MgRuIrSn [F-43m]; GGA-PBEsol (remark: without LO-TO splitting); highest optical phonon frequency at Γ: 309 cm-1
Ta5Nb2Co6 [R-3m], (10-11) surface, 4.2 Å film; r²SCAN+rVV10; average DOS within approximately ±0.2 eV of the Fermi level: 0.958 states/eV per atom; spin polarisation of the electronic states near the Fermi level: -11.98 %; max. atomic spin moment ms: 1.340 μB
monoclinic CaLa3O12Ti4 [Pm, monoclinic], F dopant on an O site (site 7 of 8), substitution level 1/24; vdW-DF3-opt1; average DOS within approximately ±0.4 eV of the Fermi level: 0.427 states/eV per atom
rhombohedral Al2Ba2CaPt7 [R-3m, rhombohedral], neutral Al-site vacancy, 48-atom supercell; TM; average DOS within approximately ±0.4 eV of the Fermi level: 0.401 states/eV per atom
rhombohedral Al2NiSr [R3m, rhombohedral], Ag dopant on a Ni site, 12.5% Ag doping; r²SCAN+SOC; average DOS within approximately ±0.4 eV of the Fermi level: 0.548 states/eV per atom
Ni3CuSn3 [Cm]; GGA-PBEsol; bulk modulus B: 117 GPa
trigonal Ca2CdI6 [P-31m, trigonal]; M08-SO; computed maximum gap around the Fermi energy: 5.469 eV; computed energy gap between occupied and unoccupied states: 5.469 eV
monoclinic Sc5SnTe5 [C2/m, monoclinic], (100) slab, 12.2 Å thick film; r²SCAN+SOC; vacuum work function: 3.88 eV
monoclinic Si6Sn [C2/m, monoclinic], neutral Si-site vacancy (site 2 of 6), 42-atom host supercell, Si-rich regime; PET-OMat-S (machine-learned potential); E_f: 3.31 eV
Zr2CoNiSb2 [Fdd2], Rh substituting for Co, 1 in 4; GGA-PBEsol; substitution energy E_sub: -0.44 eV
monoclinic BaCrCuTe3 [P21/m, monoclinic], (010) slab, 4.2 Å thick film; r²SCAN; max. atomic spin moment ms: 3.428 μB
tetragonal Co5Ru4 [I4/mmm, tetragonal]; r²SCAN; average DOS within approximately ±0.4 eV of the Fermi level: 1.130 states/eV per atom; spin polarisation of the electronic states near the Fermi level: -21.15 %; max. atomic spin moment ms: 1.889 μB
tetragonal CaMg4Pd2 [P42/mnm, tetragonal]; MACE-MPA-0 (machine-learned potential) (remark: without LO-TO splitting); highest optical phonon frequency at Γ: 302 cm-1
tetragonal AuMoZr2 [P4/mmm, tetragonal], neutral Mo-site vacancy, 32-atom supercell; HSEsol; average DOS within approximately ±0.4 eV of the Fermi level: 0.622 states/eV per atom
monoclinic N3ScW [P21/m, monoclinic], (001) slab, 7.5 Å thick film; HSE; computed smallest direct gap: 3.312 eV
orthorhombic AsCdPSr2 [Cmc21, orthorhombic]; MS0; directionally averaged hole effective mass (harmonic mean): 0.377 m_0
monoclinic CuS4SrTa [P21/m, monoclinic]; r²SCAN; enthalpy of formation: -1.30 eV per atom
orthorhombic CoIr2W [Amm2, orthorhombic], neutral Co-on-Ir antisite defect (site 2 of 3), 32-site supercell, all Δμ = 0 relative to the elemental phases; GGA-PBEsol; E_f: 0.50 eV
tetragonal Ag4BaZn4 [I4/m, tetragonal]; SG4 (remark: doubtful: it includes the strain energy of another functional's geometry); enthalpy of formation: -0.07 eV per atom
orthorhombic AuCaZn3 [Cmcm, orthorhombic], (110) slab, 10.2 Å thick film; HSE; computed energy band gap: 0.00 eV
monoclinic CrCu2Na2Te4 [C2/m, monoclinic], (010) slab, 7.9 Å thick film; GGA-PBEsol; average DOS within approximately ±0.2 eV of the Fermi level: 0.310 states/eV per atom; spin polarisation of the electronic states near the Fermi level: 57.23 %; max. atomic spin moment ms: 3.031 μB
monoclinic BCu2GaS3Se [Cc, monoclinic]; PET-MAD-S 1.6 (machine-learned potential); volume: 17.1 Å³ per atom
orthorhombic Ni3Si4Ti2 [Cmce, orthorhombic], (110) slab, 9.4 Å thick film; BEEF-vdW; vacuum work function: 4.81 eV
TaVSi [Pnma], (001) surface, 15.7 Å film; GGA-PBEsol; average DOS within approximately ±0.2 eV of the Fermi level: 0.563 states/eV per atom
monoclinic Al2N6Sc3Y [C2/m, monoclinic], neutral N-site vacancy (next to 2 Al and 4 Sc), 36-site supercell, all Δμ = 0 relative to the elemental phases; LDA (remark: doubtful: it includes the strain energy of another functional's geometry); E_f: 3.92 eV
HfGa2-type Al2Ti, (001) slab, 12.1 Å thick film; PET-MAD-S 1.6 (machine-learned potential); surface energy σ: 1.68 J/m^2
orthorhombic Ag2Al4Cu [Imm2, orthorhombic], (010) slab, 9.6 Å thick film; r²SCAN+D3(BJ)-ATM (remark: doubtful: the cell's symmetry or starting geometry may have kept it from a lower structure); average DOS within approximately ±0.2 eV of the Fermi level: 0.381 states/eV per atom
tetragonal Rh5ScTi4 [P4/mmm, tetragonal], neutral Ti-site vacancy (14-fold site), 40-site supercell, all Δμ = 0 relative to the elemental phases; r²SCAN; E_f: 1.71 eV
orthorhombic Bi3La7N2 [Cmmm, orthorhombic], (100) slab, 7.7 Å thick film; GGA-PBEsol; vacuum work function: 2.73 eV
orthorhombic MoSe4Sn [Pmmn, orthorhombic]; HSE; average DOS within approximately ±0.4 eV of the Fermi level: 0.284 states/eV per atom
tetragonal CrTe4V4 [I4/m, tetragonal]; MACE-MPA-0 (machine-learned potential); ω_max(Γ) of the simulation cell: 196.0 cm-1
monoclinic Al2Ga2P3Sb [C2, monoclinic], neutral Sb-on-Al antisite defect, 32-atom supercell; r²SCAN; avg. 1NN radial relaxation around the defect (+ outward, − inward): 0.208 Å; displacement d_max of the most displaced host atom: 0.480 Å